Compound & Space group & Case & Method & Remark & Result & expt. \\
\hline
Th2Cu & I4/mcm, no. 140 & - & r2SCAN meta-GGA & - & mass per unit volume 11.49 g/cm³; mean nearest-neighbor separation 3.011 Å; avg. distance from Cu to its 10 NNs 3.045 Å & - \\
InGa3Te2Se2 & P3m1 & neutral Ga-on-In antisite, 32-atom cell, from the pure elements & PBE+D3 & doubtful: it includes the strain energy of another functional's geometry & ΔEf -0.31 eV & - \\
ZrWN2 & P-6m2, no. 187 & neutral Zr self-interstitial, relative to the pure elements, supercell of 32 atoms & DFT (PBEsol) & - & ΔEf 4.70 eV & - \\
CsCl-type LaZn & - & - & DFT (PBE) & - & unit-cell edge length a 3.764 Å; mass per unit volume 6.360 g/cm³; mean nearest-neighbor separation 3.260 Å; avg. distance from Zn to its 8 NNs 3.260 Å & a = 3.75 Å (B2 (CsCl type)) \\